Li2Ba2SbAs (space group P-6m2) was studied in GGA-PBEsol (remark: without LO-TO splitting), where its highest phonon wavenumber at q = 0 (without LO–TO splitting) equals 367 cm^-1. Within GGA-PBEsol, Ga7As5Sb2 (space group I-4m2, tetragonal) (remark: without LO-TO splitting) is found to have a highest phonon wavenumber at q = 0 (without LO–TO splitting) of 262 cm^-1. Within r²SCAN, Ta10AgAu (space group C2/m) (remark: without LO-TO splitting) is found to have a highest phonon wavenumber at q = 0 (without LO–TO splitting) of 180 cm^-1. In2Se (space group P-3m1, trigonal) was studied in GGA-PBEsol (remark: without LO-TO splitting), where its highest phonon wavenumber at q = 0 (without LO–TO splitting) equals 132 cm^-1. HfSi3C4 (space group P-4m2, tetragonal) (fixed TiSi3C4 cell) was studied in GGA-PBEsol (remark: without LO-TO splitting), where its highest phonon wavenumber at q = 0 (without LO–TO splitting) equals 892 cm^-1. Within MACE-MPA-0 (machine-learned potential), LaCuAlSi2 (space group I-4m2) (remark: without LO-TO splitting) is found to have a highest phonon wavenumber at q = 0 (without LO–TO splitting) of 340 cm^-1. Within GGA-PBEsol, GaAl2AsN2 (space group P3m1, trigonal) (remark: without LO-TO splitting) is found to have a highest phonon wavenumber at q = 0 (without LO–TO splitting) of 728 cm^-1. Within PET-OMat-S (machine-learned potential), TaRhPb (space group F-43m, cubic) (remark: without LO-TO splitting) is found to have a highest phonon wavenumber at q = 0 (without LO–TO splitting) of 194 cm^-1. Within r²SCAN, GaAlSb2 (space group R3m) (remark: without LO-TO splitting) is found to have a highest phonon wavenumber at q = 0 (without LO–TO splitting) of 328 cm^-1. PtBiTe (space group Pmn2_1, orthorhombic) (uniaxial strain ∥ [001]: +1.6%) was studied in r²SCAN (remark: without LO-TO splitting), where its highest phonon wavenumber at q = 0 (without LO–TO splitting) equals 154 cm^-1. rock-salt TiC (space group Fm-3m, cubic) (uniaxial ε_[110] = +1.5%, ε⊥ = 0) was studied in HSE (remark: without LO-TO splitting), where its highest phonon wavenumber at q = 0 (without LO–TO splitting) equals 522 cm^-1. Ni3In2Ge (space group P6/mmm, hexagonal) ((11-20) plane strained biaxially by -2.4%) was studied in HSE (remark: without LO-TO splitting), where its highest phonon wavenumber at q = 0 (without LO–TO splitting) equals 316 cm^-1. Within PET-OMat-S (machine-learned potential), ordered In0.25Al0.75P0.75Sb0.25 (space group P3m1, trigonal) (remark: without LO-TO splitting) is found to have a highest phonon wavenumber at q = 0 (without LO–TO splitting) of 421 cm^-1. Within GGA-PBEsol, NaO2Cl (space group C2/c, monoclinic) (uniaxial ε_[001] = +1%, ε⊥ = 0) (remark: without LO-TO splitting) is found to have a highest phonon wavenumber at q = 0 (without LO–TO splitting) of 834 cm^-1. CsCaI3 (space group Cmcm, orthorhombic) (fixed CsPbI3 cell) was studied in HSE (remark: without LO-TO splitting), where its highest phonon wavenumber at q = 0 (without LO–TO splitting) equals 167 cm^-1. Within MACE-MPA-0 (machine-learned potential), Fe2CoNiPd4P4 (space group I-42m, tetragonal) ([100], [001] shear strain component = +2.25%) (remark: without LO-TO splitting) is found to have a highest phonon wavenumber at q = 0 (without LO–TO splitting) of 393 cm^-1. Within r²SCAN, Cu2HgGeSe2Te2 (space group Fmm2) (+0.8% biaxial strain in the (010) plane) (remark: without LO-TO splitting) is found to have a highest phonon wavenumber at q = 0 (without LO–TO splitting) of 237 cm^-1. ordered Hf0.5Zr1.5Pd (space group P4mm, tetragonal) (external pressure of 2 GPa) was studied in GGA-PBEsol (remark: without LO-TO splitting), where its highest phonon wavenumber at q = 0 (without LO–TO splitting) equals 229 cm^-1. Ta2Si (space group I4/mcm, tetragonal) ((110) plane strained biaxially by -1.2%) was studied in GGA-PBEsol (remark: without LO-TO splitting), where its highest phonon wavenumber at q = 0 (without LO–TO splitting) equals 459 cm^-1. Within MACE-MPA-0 (machine-learned potential), NbNiGe (space group F-43m, cubic) (remark: without LO-TO splitting) is found to have a highest phonon wavenumber at q = 0 (without LO–TO splitting) of 225 cm^-1. Nb3TiC2Ge2 (space group P3m1) was studied in PET-OMat-S (machine-learned potential) (remark: without LO-TO splitting), where its highest phonon wavenumber at q = 0 (without LO–TO splitting) equals 617 cm^-1. Within SevenNet-0 (machine-learned potential), MgTi2Cr (space group P4/mmm) (remark: without LO-TO splitting) is found to have a highest phonon wavenumber at q = 0 (without LO–TO splitting) of 287 cm^-1. Within r²SCAN, GaB3As2PSb (space group Cm, monoclinic) (remark: without LO-TO splitting) is found to have a highest phonon wavenumber at q = 0 (without LO–TO splitting) of 674 cm^-1. SrPtSi3 (space group I4mm, tetragonal) was studied in r²SCAN (remark: without LO-TO splitting), where its highest phonon wavenumber at q = 0 (without LO–TO splitting) equals 365 cm^-1. ordered ZnSn0.5Si0.5N2 (space group I-4, tetragonal) ((001) plane strained biaxially by -1%) was studied in r²SCAN (remark: without LO-TO splitting), where its highest phonon wavenumber at q = 0 (without LO–TO splitting) equals 805 cm^-1. Ag2PbBr4 (space group C2/m) (+0.75% biaxial strain in the (010) plane) was studied in GFN1-xTB (tight binding) (remark: doubtful: it relaxed to a cell whose proportions differ from the given one's by over 8%; without LO-TO splitting), where its highest phonon wavenumber at q = 0 (without LO–TO splitting) equals 176 cm^-1. Within GGA-PBEsol, CuInGeS4 (space group I-4, tetragonal) ((100) plane strained biaxially by +1%) (remark: without LO-TO splitting) is found to have a highest phonon wavenumber at q = 0 (without LO–TO splitting) of 372 cm^-1. Zn3PBrI2 (space group Pm, monoclinic) was studied in r²SCAN (remark: without LO-TO splitting), where its highest phonon wavenumber at q = 0 (without LO–TO splitting) equals 389 cm^-1. Within HISS, Pt2B (space group Pnnm, orthorhombic) (remark: without LO-TO splitting) is found to have a highest phonon wavenumber at q = 0 (without LO–TO splitting) of 613 cm^-1. CdSn (space group Pm-3m, cubic) (fixed InSn cell) was studied in DFT-LDA (remark: without LO-TO splitting), where its highest phonon wavenumber at q = 0 (without LO–TO splitting) equals 72 cm^-1. Within HSE, Sr6Ca2N4Se (space group R3m, rhombohedral) ((0001) in-plane biaxial strain of +1.6%, no out-of-plane cell relaxation) (remark: without LO-TO splitting) is found to have a highest phonon wavenumber at q = 0 (without LO–TO splitting) of 426 cm^-1. CsAlSe3 (space group Cc, monoclinic) ((001) plane strained biaxially by -0.8%) was studied in GGA-PBEsol (remark: without LO-TO splitting), where its highest phonon wavenumber at q = 0 (without LO–TO splitting) equals 396 cm^-1.